Simulation summary

[PW6B95-D3(BJ)//ωB97X-D3(BJ)] the gas-phase ligand exchange Ru(CH3)Cp(CO)2 + AlH3 → RuH(CH3)(CO)2 + AlH2Cp (remark: not checked against measurements): ΔH_TS (298 K, singlet, step 2 of 2, vs. separated reactants) = -14.2 kJ mol⁻¹
[r²SCAN-D4//ωB97X-D3(BJ)] gas-phase reaction Al(CH3)3 + Si(OH)3(Si(OH)3) → Al(Si(OH)3)(CH3)2 + Si(OH)3(CH3), second reactant: a molecular model of an oxygen vacancy, which is an Si-Si bond; surface modeled: silica (remark: not checked against measurements; another of the model's groups binds in the highest saddle, which may lie too low): ΔH_TS (298 K, singlet, step 2 of 2, vs. separated reactants) = 50.3 kJ mol⁻¹
[CCSD(T)//ωB97X-D3(BJ)] exchange reaction RuCl4(g) + BH3(g) → RuHCl3(g) + BH2Cl(g) (remark: not checked against measurements; a ground state's spin is unsure; its basis overbinds saddles with such heavy atoms, so the barrier is probably too low): ΔH_TS (298 K, singlet, step 2 of 2, vs. separated reactants) = -104.8 kJ mol⁻¹
[PW6B95-D3(BJ)//ωB97X-D3(BJ)] addition reaction MoO2F2 + HCHO → Mo(HCOO)(OH)F2 in the gas phase (remark: not checked against measurements): ΔH_TS (298 K, singlet, step 2 of 2, vs. separated reactants) = 170.8 kJ mol⁻¹
[PBE0-D3(BJ)//ωB97X-D3(BJ)] exchange reaction Nb(CH3O)5(g) + SiH2Cl2(g) → Nb(CH3O)4Cl(g) + SiH2ClOCH3(g) (remark: not checked against measurements; a lower saddle may exist): ΔH_TS (298 K, singlet, step 2 of 2, vs. separated reactants) = -36.8 kJ mol⁻¹
[ωB97M-V//ωB97X-D3(BJ)] exchange reaction InCl3(g) + Al(C2H5)3(g) → In(C2H5)Cl2(g) + Al(C2H5)2Cl(g) (remark: not checked against measurements; the saddle lies below the separated products; part of the path wasn't followed, so the barrier may be higher): singlet TS enthalpy at 298 K with respect to the isolated reactants = -122.5 kJ mol⁻¹
[PW6B95-D3(BJ)//ωB97X-D3(BJ)] gas-phase reaction Hf(N(CH3)2)4 + cyclo[NHSiH2NHSiH2] → Hf(NHSiH2NHSiH2N(CH3)2)(N(CH3)2)3, second reactant: a molecular model of a silazane ring of two Si; surface modeled: silicon nitride (remark: not checked against measurements; a structure keeps a stray imaginary mode): ΔH_TS (298 K, singlet, step 2 of 2, vs. separated reactants) = -79.9 kJ mol⁻¹
[CCSD(T)//ωB97X-D3(BJ)] the gas-phase oxidative addition Co(CH2CHCH2)(CO)2 + SiH4 → CoH(CH2CHCH2)(SiH3)(CO)2 (remark: the same calculation in ωB97M-V missed its lab check on activation energies; a large T1 diagnostic; part of the path wasn't followed, so the barrier may be higher; its basis overbinds saddles with such heavy atoms, so the barrier is probably too low): singlet TS enthalpy at 298 K with respect to the isolated reactants = -29.5 kJ mol⁻¹
[CCSD(T)//ωB97X-D3(BJ)] the gas-phase addition WO2Cl2 + BH3 → WH(O)(BH2O)Cl2 (remark: not checked against measurements; its basis overbinds saddles with such heavy atoms, so the barrier is probably too low): ΔH_TS (298 K, singlet, step 2 of 2, vs. separated reactants) = -63.3 kJ mol⁻¹
[ωB97M-V//ωB97X-D3(BJ)] gas-phase reaction Zr(N(CH3)2)4 + cyclo[OSiH2OSiH2] → Zr(OSiH2OSiH2N(CH3)2)(N(CH3)2)3, second reactant: a molecular model of a siloxane ring of two Si; surface modeled: silica (remark: not checked against measurements): ΔH_TS (298 K, singlet, step 2 of 2, vs. separated reactants) = -129.5 kJ mol⁻¹
[PW6B95-D3(BJ)//ωB97X-D3(BJ)] the gas-phase insertion MoOCl3 + SiCl2 → MoO(SiCl3)Cl2 (remark: the same calculation in ωB97M-V missed its lab check on activation energies): transition-state enthalpy at 298 K (relative to the separated reactants, doublet path, step 2 of 2) = -129.1 kJ/mol
[PW6B95-D3(BJ)//ωB97X-D3(BJ)] bimolecular oxidative-addition reaction between RhCl(PF3)(g) and SiH2Cl2(g) producing RhH(SiHCl2)Cl(PF3)(g) (remark: the same calculation in ωB97M-V missed its lab check on activation energies; a lower saddle may exist; one step's saddle wasn't found in DFT): TS enthalpy at 298 K vs. separated reactants (triplet path, step 2 of 2) = 34.4 kJ mol⁻¹
[PW6B95-D3(BJ)//ωB97X-D3(BJ)] gas-phase reaction RuCp2 + SiF(OSiH3)3 → RuCpF + Si(OSiH3)3(cyclo[CHCHCHCHCH]), second reactant: a molecular model of a fluoride; surface modeled: silica (remark: not checked against measurements): ΔH_TS (298 K, singlet, step 1 of 2, vs. separated reactants) = 225.9 kJ mol⁻¹
[PBE0-D3(BJ)//ωB97X-D3(BJ)] the gas-phase reaction HN(CH3)2 + SiCl(OSiH3)3 → HCl + Si(OSiH3)3(N(CH3)2), second reactant: a molecular model of a chloride; surface modeled: silica (remark: not checked against measurements): ΔH_TS (298 K, singlet, step 2 of 2, vs. separated reactants) = -20.6 kJ mol⁻¹
[r²SCAN-D4//ωB97X-D3(BJ)] the gas-phase ligand exchange Mo(N(CH3)2)4 + BH3 → MoH(N(CH3)2)3 + BH2N(CH3)2 (remark: not checked against measurements): ΔH_TS (298 K, singlet, step 2 of 2, vs. separated reactants) = -93.9 kJ mol⁻¹
[r²SCAN-D4//ωB97X-D3(BJ)] gas-phase metathesis of Rh(CH2CHCH2)3 with SiH3N(CH3)2 yielding Rh(CH2CHCH2)2(N(CH3)2) and SiH3CH2CHCH2 (remark: not checked against measurements): ΔH_TS (298 K, singlet, step 2 of 2, vs. separated reactants) = 116.4 kJ mol⁻¹